First-principles data

Q: What does DFT-PBEsol give for ordered Ge₀.₅Si₀.₅O₂ (001) (space group P2₁) (slab thickness = 7.0 Å)?
A: The calculated smallest direct gap is 2.949 eV.